DFT results

MnSbSe2I (C2/m, monoclinic), no spin / r²SCAN (remark: doubtful: it includes the strain energy of another functional's geometry) / total energy relative to the ferromagnetically initialized calculation 2736 meV per Mn atom
Mn6InSb (P-6m2, hexagonal), no spin / MS2 (remark: doubtful: it includes the strain energy of another functional's geometry) / total energy relative to the ferromagnetically initialized calculation 534.5 meV per Mn atom